We ran scalar-relativistic r2SCAN on a neutral Be atom interacting with a neutral Zn atom in vacuum (lowest electronic state found, unrestricted calculation) and found that its twice the total spin projection (2S_z) at 1.4 Å is 2, its twice the total spin projection (2S_z) at 1.5 Å is 2, its twice the total spin projection (2S_z) at 1.6 Å is 2 and its twice the total spin projection (2S_z) at 2.4 Å is 0.00.
When a neutral H atom interacting with a neutral Y atom in vacuum (lowest electronic state found, unrestricted calculation) is calculated with scalar-relativistic ωB97M-V (remark: unlike r2SCAN's), the twice the total spin projection (2S_z) at 0.05 Å is 2, the twice the total spin projection (2S_z) at 0.07 Å is 2, the twice the total spin projection (2S_z) at 0.1 Å is 2, the twice the total spin projection (2S_z) at 0.125 Å is 2, the twice the total spin projection (2S_z) at 0.15 Å is 2 and the twice the total spin projection (2S_z) at 0.2 Å is 2.
When an isolated pair of neutral Tc and Sb atoms (lowest electronic state found, spin-unrestricted) is calculated with scalar-relativistic PBE0 (remark: unlike r2SCAN's), the twice the total spin projection (2S_z) at 1.2 Å is 0.00.
We ran scalar-relativistic CCSD(T) on a neutral Si atom interacting with a neutral Ta atom in vacuum (lowest electronic state found, unrestricted calculation) (remark: less sure, as one determinant describes the pair poorly; unlike r2SCAN's) and found that its twice the total spin projection (2S_z) at 1.4 Å is 1 and its twice the total spin projection (2S_z) at 1.8 Å is 1.
We ran scalar-relativistic r2SCAN on a neutral Ne atom interacting with a neutral Ru atom in vacuum (lowest electronic state found, unrestricted calculation) and found that its twice the total spin projection (2S_z) at 1.2 Å is 2, its twice the total spin projection (2S_z) at 1.3 Å is 2, its twice the total spin projection (2S_z) at 1.4 Å is 2, its twice the total spin projection (2S_z) at 1.5 Å is 2, its twice the total spin projection (2S_z) at 1.6 Å is 2 and its twice the total spin projection (2S_z) at 1.8 Å is 4.
We ran scalar-relativistic LDA on a neutral Rh atom interacting with a neutral Ir atom in vacuum (lowest electronic state found, unrestricted calculation) (remark: unlike r2SCAN's) and found that its twice the total spin projection (2S_z) at 1.2 Å is 0.00 and its twice the total spin projection (2S_z) at 2 Å is 2.
We ran scalar-relativistic r2SCAN on a neutral P atom interacting with a neutral Cr atom in vacuum (lowest electronic state found, unrestricted calculation) and found that its twice the total spin projection (2S_z) at 0.2 Å is 1, its twice the total spin projection (2S_z) at 0.25 Å is 1, its twice the total spin projection (2S_z) at 0.3 Å is 1, its twice the total spin projection (2S_z) at 0.35 Å is 1, its twice the total spin projection (2S_z) at 0.4 Å is 1 and its twice the total spin projection (2S_z) at 0.45 Å is 1.
When a neutral Al atom interacting with a neutral Cd atom in vacuum (lowest electronic state found, unrestricted calculation) is calculated with scalar-relativistic r2SCAN, the twice the total spin projection (2S_z) at 1.1 Å is 3, the twice the total spin projection (2S_z) at 1.2 Å is 3, the twice the total spin projection (2S_z) at 1.3 Å is 3, the twice the total spin projection (2S_z) at 1.4 Å is 3, the twice the total spin projection (2S_z) at 1.5 Å is 3 and the twice the total spin projection (2S_z) at 1.6 Å is 1.
When an isolated pair of neutral Sc and Sr atoms (lowest electronic state found, spin-unrestricted) is calculated with scalar-relativistic MP2 (remark: less sure, as one determinant describes the pair poorly; unlike r2SCAN's), the twice the total spin projection (2S_z) at 2.8 Å is 3.
We ran scalar-relativistic r2SCAN on a neutral Ne atom interacting with a neutral Pb atom in vacuum (lowest electronic state found, unrestricted calculation) and found that its twice the total spin projection (2S_z) at 0.25 Å is 2, its twice the total spin projection (2S_z) at 0.3 Å is 0.00, its twice the total spin projection (2S_z) at 0.35 Å is 2, its twice the total spin projection (2S_z) at 0.4 Å is 2, its twice the total spin projection (2S_z) at 0.45 Å is 2 and its twice the total spin projection (2S_z) at 0.5 Å is 2.
We ran scalar-relativistic Hartree-Fock on a neutral Se atom interacting with a neutral Tl atom in vacuum (lowest electronic state found, unrestricted calculation) (remark: unlike r2SCAN's) and found that its twice the total spin projection (2S_z) at 0.4 Å is 3.
We ran scalar-relativistic r2SCAN on a neutral Ar atom interacting with a neutral Ti atom in vacuum (lowest electronic state found, unrestricted calculation) and found that its twice the total spin projection (2S_z) at 0.5 Å is 2, its twice the total spin projection (2S_z) at 0.6 Å is 2, its twice the total spin projection (2S_z) at 0.7 Å is 2, its twice the total spin projection (2S_z) at 0.8 Å is 4, its twice the total spin projection (2S_z) at 0.9 Å is 4 and its twice the total spin projection (2S_z) at 1 Å is 4.